V₃Hf₃GeSi₂ (space group P6̄2m, No. 189) by GAM -> density of states within about 0.2 eV of the Fermi level 0.981 states/eV per atom
CoPtNiSi3 (space group Pmm2), -1.2% uniaxial strain along [100] by MVS -> density of states within about 0.2 eV of the Fermi level 0.523 states/eV per atom
TiMo2TaSi4 (space group Pmm2), +2.4% biaxial strain in the (100) plane, other dimensions held by DFT-HSE06 (remark: doubtful) -> density of states within about 0.2 eV of the Fermi level 0.273 states/eV per atom
FePtNi₄ (space group Cmmm, No. 65), +4.5% biaxial strain in the (100) plane, other dimensions held by DFT-r2SCAN -> density of states within about 0.2 eV of the Fermi level 0.783 states/eV per atom, spin polarisation near the Fermi level -59.99 %, largest spin moment on one atom 3.344 μB, mean in-plane stress, positive in tension 16.28 GPa
HfTa2VC3 (space group R3m), -2% biaxial strain in the (0001) plane by BEEF-vdW -> density of states within about 0.2 eV of the Fermi level 0.700 states/eV per atom, energy relative to the unstrained cell 13.84 meV/atom, mean in-plane stress, positive in tension -9.648 GPa
TiFe₄Zn (space group F4̄3m, No. 216) by DFT-PBEsol (remark: doubtful) -> density of states within about 0.2 eV of the Fermi level 0.639 states/eV per atom, spin polarisation near the Fermi level 10.96 %, largest spin moment on one atom 1.589 μB
PdSi (space group Pm3̄m, No. 221) by SCAN+rVV10 -> density of states within about 0.2 eV of the Fermi level 0.289 states/eV per atom, mean Fermi velocity 10.40 10⁵ m/s, energy relative to the Pnma structure 313.6 meV/atom
Pt₅Cu (space group P6̄2m, No. 189), +1.8% shear strain between [0001] and [1-100] by DFT-r2SCAN -> density of states within about 0.2 eV of the Fermi level 1.556 states/eV per atom, energy relative to the unstrained cell 0.560 meV/atom, shear stress 0.677 GPa